ωB97X-D3(BJ) gives gaseous Te(tBu)Cl⁺ (doublet, cation of: (tert-butyl)chlorotellurium) a zero-point energy of 3.348 eV.
PBE0-D3(BJ)//ωB97X-D3(BJ) gives the reactant complex of the gas-phase protolysis Pt(CH3)2(cod) + (CH3)2NNH2 → Pt(CH3N(CH3)NH)(CH3)(cod) + CH4 (singlet; cod: 1,5-cyclooctadiene) (remark: not checked against measurements) an enthalpy at 298 K relative to the separated reactants of -29.0 kJ/mol.
harmonic transition-state theory on r²SCAN+rVV10//rev-vdW-DF2 predicts that the decomposition of chemisorbed or physisorbed SiClF3 to surface-bound SiClF2 and F on Si/Ti-terminated Ti5Si3(0001) (remark: the same calculation in rev-vdW-DF2 missed its lab check on barriers; run without spin, with rev-vdW-DF2's change with spin added; the program warned about an electronic state; the barrier may be too low, as DFT didn't follow the whole path) has a log10 of the forward rate constant in s⁻¹ (200 °C) of 11.0, a log10 of the forward rate constant in s⁻¹ (300 °C) of 11.3, a log10 of the forward rate constant in s⁻¹ (400 °C) of 11.6, a log10 of the backward rate constant in s⁻¹ (300 °C, per site at unit coverages) of -1.6 and a log10 of the reaction probability per collision from the gas (300 °C) of 0.0.
DD-RSH-CAM predicts that Sn on Ga's site in luzonite Ga3AlAs4 (P-43m) (an ordered alloy) (remark: this method missed its lab check) has a highest stable charge of 1 e and a lowest stable charge of 0.00 e.
r²SCAN on r²SCAN+rVV10 geometries predicts that a C atom (in C6H18N3Si; bonded to 3 H and N; one of 6 alike) of the adsorbed product of the step N-H* + SiH(NMe2)3 → N-Si(NMe2)3* + H2 on β-Si3N4(0001) (6.0 NH2/nm², 6.0 NH/nm²) (coverage 0.67 × 10¹⁴ cm⁻²) (remark: the product may have lower forms) has a Bader charge of C (ground state) of 0.38 e, a Bader charge of C (with the core hole, counting its charge) of -0.74 e, an adsorbate's gain of Bader electrons with the core hole (which overstates the charge transfer) of 0.09 and a range of the initial-state C 1s shifts over the like atoms (highest less lowest) of 0.43 eV.
ωB97M-V//r²SCAN+rVV10 gives SiH(NMe2)3 adsorbed on Ge(100)-(2×1), with one OH and one H on each dimer, and every OH on the same side of the row (coverage 0.78 per nm², reacted: SiC6H20N3O (with OH from the surface, unbound), 1 Si-H bond opened and 1 N-H bond formed) (remark: not checked against measurements; other products may be lower) a reactive adsorption energy from the gas (negative if exothermic) of -1.43 eV.
HSE06 on r²SCAN geometries gives an O atom (bonded to 4 Zn; 2.95 Å from the defect) at interstitial H (charge +1; as a hydroxyl; nearest metals Zn at 2.4 Å, Zn at 2.5 Å, Zn at 2.7 Å, In at 2.8 Å and Zn at 3.0 Å) in amorphous In-Zn oxide (In:Zn = 1:3) (remark: such values missed their lab check; a learned potential made the glass) a quadrupole coupling C_Q of ¹⁷O of -2.23 MHz.
r²SCAN on HSE06 geometries predicts that Sc on Hf's site next to Ti on Hf's site in HfZrO4 (Pc) (polar orthorhombic phase, Hf and Zr in alternate (001) planes, charge 0, spin 1/2, about C1 symmetry, nucleus: Ti with 7 O at 1.86 to 2.34 Å, part of the defect, 2.16 Å from the atom with the most spin) (remark: transition-metal guests' couplings missed their lab check; a lower, rearranged state exists; the orbital term is left out, and may be large; in a test radical the isotropic part was over 25% off the all-electron value) has an axial ⁴⁷Ti hyperfine coupling b (A∥ = a + 2b) of -0.21 MHz.